Simulation summary

| crystal | space group | case | method | remark | result |
|---|---|---|---|---|---|
| InAlSnO₅ | P1̄ | - | r²SCAN+rVV10 | - | E_f -2.29 eV atom⁻¹ |
| Mn₃Pd | Pm3̄n | (110) slab | r2SCAN | - | electron work function 3.75 eV |
| TcClF₃ | P4₂/mnm | - | r²SCAN+rVV10 | - | maximum local moment m_max 1.50 μB; μ0M 0.00 T; energy change from FM to the most stable non-FM ordering -47 meV per magnetic atom |
| La₂Mn₃ZnGe₄ | P4̄m2 | - | r2SCAN | - | magnetic moment 0.00 μB/atom |
| MnCoAsF | R3̄m | - | r²SCAN+rVV10 | the magnetic order is undecided | magnetic moment 1.25 μB/atom |
| Sc₄O | Cmce | (221) slab | r2SCAN | - | surface energy per unit area 1.24 J m⁻² |
| VTlH | P2₁/m | spin polarisation off | r2SCAN | - | ρ 10.29 g cm⁻³; cohesion energy 2.69 eV atom⁻¹; DOS at EF 0.521 per eV per atom |
| rutile-type iron dioxide | - | (210) slab | r2SCAN | - | surface energy per unit area 0.58 J m⁻² |